DFT (r2SCAN) gives Th solute atom in the Σ9 (221)/[1-10] symmetric tilt GB of face-centred cubic Ir (X_Ir substitutional at the GB, distance to GB plane 2.4 Å, one X atom per 0.89 nm²) (remark: this method missed its lab check) a segregation energy relative to a substitutional site in bulk Ir (negative = favorable segregation) of -1.56 eV.